Task: estimate the r²SCAN result for H_i near the a-Al2O3/a-In3GaZn2O8 interface (z = 3.2 Å into a-Al2O3 (z = 0 at interface 1), nearest bonded atoms 1 O at q = +1 and 3 Al at q = -1) (remark: one site in one model; one charge is only metastable; the same calculation in HSE06 missed its lab check).
Answer: +1/0 CTL referenced to the VBM of amorphous In3GaZn2O8 4.27 eV, +1/-1 CTL referenced to the VBM of amorphous In3GaZn2O8 2.86 eV and 0/-1 CTL referenced to the VBM of amorphous In3GaZn2O8 1.45 eV

Task: estimate the HISS result for H_i near the a-HfO2/a-In3GaZn2O8 interface (within amorphous HfO2, 0.6 Å off interface 1, attached to 1 O in charge state q = +1, to 2 Hf and 1 Zn in charge state q = -1) (remark: one site in one model; a metastable level in HSE06; the same calculation in HSE06 missed its lab check).
Answer: 0/-1 CTL referenced to the VBM of amorphous In3GaZn2O8 1.90 eV